crystal  system  functional  remark  result
H2 adsorbed on Ru(0001) with a precoverage of 5.9 CO nm⁻²  1.02 nm² cell  optB88-vdW//rev-vdW-DF2  the same calculation in rev-vdW-DF2 missed its lab check on clean surfaces  adsorption energy (negative if bound) -0.38 eV
N2H4 on F-precovered Ir(211) (12.8 F/nm²)  1.09 nm² cell  optB88-vdW//rev-vdW-DF2  the same calculation in rev-vdW-DF2 missed its lab check on clean surfaces; the layer rearranges into a higher form than its reference, and a lower one may exist  adsorption energy (negative if bound) -3.58 eV; change in adsorption energy from the clean surface (positive if weaker) -1.57 eV
TiCl4 adsorbate on the Si termination of TiSi2(111) (C54 structure) with an existing iodine adlayer of 5.9 atoms nm⁻²  1.36 nm² cell  rev-vdW-DF2  this method missed its lab check on clean surfaces; the layer has a lower arrangement that the search missed  adsorption energy (negative if bound) -0.45 eV
POF3 adsorbed on Pt(111)  -  r2SCAN+rVV10//rev-vdW-DF2  the same calculation in rev-vdW-DF2 missed its lab check  adsorption energy (negative if bound) -0.46 eV; formation energy (against H2O(g), PH3(g), HF(g) and H2(g)) -2.50 eV
atomic N adsorbed on α-cristobalite SiO2(101) with 4.9 Cl per nm²  coverage 0.61 per nm²  rev-vdW-DF2//r2SCAN+rVV10  not checked against measurements; at best metastable, as a reacted form is lower in r2SCAN+rVV10  adsorption energy (negative if bound) -0.11 eV; adsorption energy (against half a free N2 molecule) 5.05 eV
atomic N adsorbed on bare Ge(111), with adatoms and rest atoms (2×2)  coverage 0.60 per nm²  r2SCAN+rVV10  this method missed its lab check; a bond of the surface opens  adsorption energy (negative if bound) -3.64 eV; adsorption energy (against half a free N2 molecule) 1.16 eV
GaEt3 adsorbed on bare AlN(10-10)  coverage 1.08 per nm², intact  rev-vdW-DF2//r2SCAN+rVV10  not checked against measurements; at best metastable, as a reacted form is lower in r2SCAN+rVV10  adsorption energy (negative if bound) -2.44 eV
RhF6* on Al/Rh-terminated RhAl(110) precovered with 4.0 C2H5/nm²  1.01 nm² cell  rev-vdW-DF2  this method missed its lab check on clean surfaces; the layer rearranges into a higher form than its reference, and a lower one may exist; an adsorbed state may be short-lived; it may split as it lands  adsorption energy (negative if bound) -6.78 eV
SiH4 adsorbed on Si-terminated PtSi(011) (axes b < a < c) precovered with 3.8 CH3 per nm²  1.58 nm² cell  r2SCAN+rVV10//rev-vdW-DF2  the same calculation in rev-vdW-DF2 missed its lab check on clean surfaces  adsorption energy (negative if bound) -0.27 eV; change in adsorption energy from the clean surface (positive if weaker) -0.03 eV
Mo((CH3)3CN)2(N(CH3)2)2 adsorbed on Si-terminated tetragonal MoSi2(112) precovered with 2.4 N(CH3)2 per nm²  1.65 nm² cell  optB88-vdW//rev-vdW-DF2  the same calculation in rev-vdW-DF2 missed its lab check on clean surfaces  adsorption energy (negative if bound) -2.47 eV
BCl3 on hydroxylated MgO(111) (13.1 μ-OH per nm²)  coverage 1.09 per nm², intact  r2SCAN+rVV10  not checked against measurements; a bond of the surface opens  adsorption energy (negative if bound) -1.91 eV
CO adsorbed on β-Si3N4(10-10) with 4.5 NH2 and 4.5 NH per nm²  coverage 0.76 per nm², intact  r2SCAN+rVV10  not checked against measurements  adsorption energy (negative if bound) -0.20 eV
H2O2 adsorbed on fluorinated bixbyite In2O3(111), with 3.4 bridging F per nm²  coverage 0.56 per nm², intact  rev-vdW-DF2//r2SCAN+rVV10  not checked against measurements  adsorption energy (negative if bound) -1.16 eV
ZrCl4 on clean diamond(100) with an (2×1) reconstruction of unbuckled dimers  coverage 0.99 per nm², intact  RPBE-D3//r2SCAN+rVV10  the same calculation in r2SCAN+rVV10 missed its lab check; partly dissociated, with a bond stretched by over 18%  adsorption energy (negative if bound) -1.15 eV
SiH(NMe2)3 adsorbed on Si(111), with one Cl on each top Si atom  coverage 0.87 per nm², intact  r2SCAN+rVV10  not checked against measurements; the gap nearly closes, so it's sensitive to the cell and method  adsorption energy (negative if bound) -0.48 eV
Si2Cl6 adsorbed on Si-terminated CoSi2(111) precovered with 3.4 (Cp) per nm²  1.49 nm² cell  rev-vdW-DF2  this method missed its lab check on clean surfaces; the search may have missed a lower arrangement of the layer  adsorption energy (negative if bound) -0.55 eV